DFT results

With PBEsol on HSE06 geometries, we obtain for the Ge–Ge complex (Ge_Zr–Ge_Zr) in monoclinic zirconia (charge +1, spin 1/2, about Ci symmetry, nucleus: Zr with 7 O at 2.02 to 2.72 Å, 2.72 Å from the atom with the most spin, mean of 2 alike) a ⁹¹Zr quadrupole coupling constant CQ of -54.6 MHz and a net unpaired spin inside the atomic Voronoi polyhedron of -0.001 electrons.